Zr5Ga [#189] was studied in DFT (r2SCAN), where its Re(ε) at 633 nm equals -5.8 and its optical dielectric constant (imaginary part, 633 nm) equals 31.
Within DFT (r2SCAN), SrCoPH [#129] is found to have a Re(ε) at 633 nm of 1.6 and an optical dielectric constant (imaginary part, 633 nm) of 8.5.
LaNiSi2 [Cmcm] was studied in DFT (r2SCAN), where its Re(ε) at 633 nm equals 1.9 and its optical dielectric constant (imaginary part, 633 nm) equals 17.
CaNi4P3 [P4/mmm] was studied in DFT (r2SCAN), where its Re(ε) at 633 nm equals 0.61 and its optical dielectric constant (imaginary part, 633 nm) equals 9.3.
Within DFT (r2SCAN), Ca4Cu3Ag [#25] is found to have a Re(ε) at 633 nm of -8.9 and an optical dielectric constant (imaginary part, 633 nm) of 12.
TiVCAs [#164] was studied in DFT (r2SCAN), where its Re(ε) at 633 nm equals -0.03 and its optical dielectric constant (imaginary part, 633 nm) equals 19.
Within DFT (r2SCAN), FePdP6 [#12] is found to have a Re(ε) at 633 nm of 22 and an optical dielectric constant (imaginary part, 633 nm) of 15.
Within DFT (r2SCAN), Y2Co3Si [#166] is found to have a Re(ε) at 633 nm of -2.4 and an optical dielectric constant (imaginary part, 633 nm) of 18.
Within r2SCAN+rVV10, La5Te4S [#139] is found to have a Re(ε) at 633 nm of 0.47 and an optical dielectric constant (imaginary part, 633 nm) of 3.6.
Y4SiSe3 [#221] was studied in DFT (r2SCAN), where its Re(ε) at 633 nm equals 1.7 and its optical dielectric constant (imaginary part, 633 nm) equals 6.0.
PdAuGa2 [#11] was studied in DFT (r2SCAN), where its Re(ε) at 633 nm equals -12 and its optical dielectric constant (imaginary part, 633 nm) equals 29.
YIrIn4 [#63] was studied in DFT (r2SCAN), where its Re(ε) at 633 nm equals -1.2 and its optical dielectric constant (imaginary part, 633 nm) equals 23.
Within DFT (r2SCAN), Ta6Si5 [#72] is found to have a Re(ε) at 633 nm of 2.6 and an optical dielectric constant (imaginary part, 633 nm) of 19.
Within DFT (r2SCAN), Sc4SiAsS2 [P2/m] is found to have a Re(ε) at 633 nm of 6.0 and an optical dielectric constant (imaginary part, 633 nm) of 12.
Within DFT (r2SCAN), MgPdZnIn [Pmmm] is found to have a Re(ε) at 633 nm of -18 and an optical dielectric constant (imaginary part, 633 nm) of 15.
Sc2Cu3Al [P63/mmc] was studied in DFT (r2SCAN), where its Re(ε) at 633 nm equals -4.9 and its optical dielectric constant (imaginary part, 633 nm) equals 16.